| Crystal | Symmetry | Theory | Remark | Result |
|---|---|---|---|---|
| MoRu₂ | Cmcm | HISS+SOC | - | calculated energy gap 0.00 eV |
| Bi₃Ca₂Pt | R32 | PET-OMat-S (machine-learned potential) | doubtful: this method may have relaxed the cell to another structure than the given one | highest zone-center phonon frequency of the computed cell 188.1 cm⁻¹ |
| CuSr₂ | Fm3̄m | rev-vdW-DF2 | - | Voigt-Reuss-Hill Poisson ratio ν_VRH 0.390 |
| Ti5S4 | I4/m | LDA | doubtful: it includes the strain energy of another functional's geometry | E_form -1.53 eV/atom |